DFT results

According to HSE06 hybrid DFT, S<sub>C</sub>-Ge<sub>C</sub> in diamond (carbon) (charge -1, spin 1/2, about Cs symmetry, nucleus: C with 4 C at 1.53 to 1.55 Å, 2.36 Å from the atom with the most spin, mean of 2 alike) has a carbon-13 contact hyperfine coupling of 26.0 MHz, a dipolar ¹³C hyperfine coupling constant T (A∥ = a<sub>iso</sub> + 2T) of 1.25 MHz, a Voronoi spin population of the atom of 0.018 electrons, a PAW-sphere s spin population of the atom of 0.003 electrons and a spin-up minus spin-down p occupation in the atom's PAW sphere of 0.005 electrons.
According to HSE06 hybrid DFT, a Sc<sub>Si</sub> center in 4H-silicon carbide (4H polytype, charge 0, spin 1/2, on the quasi-cubic site of Si, about Cs symmetry, nucleus: C with 4 Si at 1.87 to 1.90 Å, 2.82 Å from the atom with the most spin, mean of 2 alike) has a carbon-13 contact hyperfine coupling of 11.9 MHz, a dipolar ¹³C hyperfine coupling constant T (A∥ = a<sub>iso</sub> + 2T) of 7.76 MHz, a Voronoi spin population of the atom of 0.068 electrons, a PAW-sphere s spin population of the atom of 0.003 electrons and a spin-up minus spin-down p occupation in the atom's PAW sphere of 0.042 electrons.